Calculated properties

Compound & Space group & Case & Method & Result & experiment \\
\hline
Y$_{2}$Hf$_{2}$O$_{7}$ pyrochlore & - & - & G0W0 from r2SCAN & complexity factor of the holes by G0W0 1.8; hole mass by G0W0, in the lightest direction 1.22 mₑ; hole mass by G0W0, in the heaviest direction 1.22 mₑ; assured complexity factor of the holes by G0W0 1.7; assured density-of-states mass of the holes by G0W0 1.73 mₑ & - \\
Y$_{2}$CrO$_{6}$ & I$\bar{4}$2m, no. 121 & - & DFT-r2SCAN & static permittivity 12.5 & - \\
SrMg$_{3}$SiN$_{4}$ & I4$_{1}$/a, no. 88 & - & DFT-HSE06 & theoretical band gap 3.80 eV & optical gap 3.9 eV (tetragonal, UCr4C4-type) \\
SrZn$_{5}$ (11$\bar{2}$0) surface & P6/mmm, no. 191 & - & DFT-r2SCAN & work function 3.66 eV & - \\
GdZn$_{3}$N$_{3}$ & P6$_{3}$/mmc, no. 194 & - & DFT-r2SCAN & bulk modulus 153 GPa & - \\
Bi$_{4}$In$_{2}$S$_{9}$ & P$\bar{3}$c1, no. 165 & - & AMSET without the carriers' screening of phonons (r2SCAN's bands fitted to HSE06's, with spin-orbit coupling) & mobility of electrons at 900 K by AMSET 10 cm²/(V s); peak power factor with electrons at 900 K by AMSET 3.2 μW/(cm K²); Seebeck coefficient with 10¹⁹ electrons per cm³ at 900 K by AMSET -333 μV/K; peak figure of merit with electrons at 900 K for an assumed lattice 0.25; mobility of electrons at 900 K by AMSET along the second-best axis 14 cm²/(V s); rate at which polar phonons scatter electrons in the pure crystal at 900 K 285.6 per ps & - \\
CuMn2Te4 & Fd-3m & (111) surface & DFT-r2SCAN & surface energy 0.43 J/m² & - \\
wurtzite-stannite Cu$_{2}$ZnSiS$_{4}$ & - & - & DFT-HSE06 & highest vibration at Γ, without the longitudinal shift, in HSE06 532 cm⁻¹; scattering efficiency of the strongest Raman line between 150 and 450 cm⁻¹ in HSE06 550.6 10⁻⁹ per cm and steradian; scattering efficiency of all the Raman lines between 150 and 450 cm⁻¹, longitudinal ones aside, in HSE06 1637.4 10⁻⁹ per cm and steradian; share of the strongest Raman line between 150 and 450 cm⁻¹ in the spectrum's area, in HSE06 32 %; strongest Raman line between 150 and 450 cm⁻¹ in HSE06 392 cm⁻¹ & - \\